Relaxed structures from a DFT study of the recoil ejection of GaH from the surface of GaN(0001), with H on three in four of the top Ga atoms

They can include metastable forms, forms that only their symmetry keeps from distorting, and reference structures, such as a clean host or a free molecule. Many lattices were held, and may come from another functional. Learned potentials proposed many of the starting structures, and made any amorphous part.

A slab (48 Ga, 18 H and 48 N atoms), relaxed in r2SCAN with the first 57 atoms held:
114
Lattice="11.0056 0 0 -5.5028 9.5311 0 0 0 25" pbc="T T F"
H 1.828 0.011 2
H -0.904 1.589 2
H 1.828 3.166 2
H 7.331 3.188 2
H 4.598 4.766 2
H 7.331 6.343 2
H 1.828 6.365 2
H -0.904 7.943 2
H 1.828 9.52 2
N 7.339 0.003 3.02
N 4.586 1.589 2.953
N 10.085 1.589 3.02
N 1.836 3.18 3.02
N 7.339 3.174 3.02
N -0.917 4.766 2.953
N 4.582 4.766 3.02
N -3.667 6.357 3.02
N 1.836 6.351 3.02
N -0.921 7.943 3.02
N 4.586 7.943 2.953
N -3.667 9.528 3.02
Ga 3.708 0.068 3.603
Ga 0.917 1.589 3.64
Ga 6.341 1.589 3.603
Ga 3.708 3.109 3.603
Ga -1.795 3.245 3.603
Ga 0.839 4.766 3.603
Ga 6.42 4.766 3.64
Ga -1.795 6.286 3.603
Ga 3.708 6.422 3.603
Ga 0.917 7.943 3.64
Ga 6.341 7.943 3.603
Ga 3.708 9.463 3.603
N 3.668 0 5.559
N 9.171 0 5.559
N 0.917 1.589 5.559
N 6.42 1.589 5.559
N -1.834 3.177 5.559
N 3.669 3.177 5.559
N 0.917 4.766 5.559
N 6.42 4.766 5.559
N -1.834 6.354 5.559
N 3.669 6.354 5.559
N -4.586 7.943 5.559
N 0.917 7.943 5.559
Ga 1.834 0 6.197
Ga 7.337 0 6.197
Ga -0.917 1.589 6.197
Ga 4.586 1.589 6.197
Ga 1.834 3.177 6.197
Ga 7.337 3.177 6.197
Ga -0.917 4.766 6.197
Ga 4.586 4.766 6.197
Ga -3.668 6.354 6.197
Ga 1.834 6.354 6.197
Ga -0.917 7.943 6.197
Ga 4.586 7.943 6.197
N 1.829 0.008 8.143
N -0.908 1.588 8.143
N 1.829 3.169 8.143
N 7.332 3.185 8.143
N 4.595 4.766 8.143
N 7.332 6.346 8.143
N 1.829 6.363 8.143
N -0.907 7.943 8.143
N 1.829 9.523 8.143
N 4.585 1.588 8.175
N -0.917 4.765 8.175
N 4.585 7.942 8.175
Ga 9.158 0.024 8.785
Ga 0.917 1.589 8.848
Ga 6.447 1.589 8.785
Ga 3.655 3.201 8.785
Ga 9.157 3.153 8.785
Ga 0.945 4.766 8.785
Ga 6.42 4.766 8.848
Ga 3.655 6.33 8.785
Ga -1.848 6.378 8.785
Ga -4.558 7.943 8.785
Ga 0.917 7.943 8.848
Ga -1.848 9.507 8.785
N 9.158 0.024 10.754
N 0.917 1.589 10.767
N 6.447 1.589 10.754
N 3.655 3.201 10.754
N 9.158 3.154 10.754
N 0.945 4.766 10.754
N 6.42 4.766 10.767
N 3.655 6.331 10.754
N -1.848 6.378 10.754
N -4.558 7.943 10.754
N 0.917 7.943 10.767
N -1.848 9.508 10.755
Ga 4.586 1.589 11.016
Ga -0.917 4.766 11.016
Ga 4.586 7.943 11.016
Ga 1.824 0.019 11.518
Ga -0.896 1.589 11.518
Ga 1.824 3.159 11.518
Ga 7.327 3.196 11.518
Ga 4.607 4.766 11.518
Ga 7.327 6.336 11.518
Ga 1.824 6.373 11.518
Ga -0.896 7.943 11.518
Ga 1.824 9.514 11.518
H 7.341 0.01 13.068
H 10.078 1.59 13.068
H 1.84 3.186 13.068
H 7.342 3.169 13.068
H 4.576 4.766 13.068
H 1.84 6.346 13.068
H -3.664 6.363 13.068
H -0.927 7.943 13.068
H -3.664 9.523 13.068
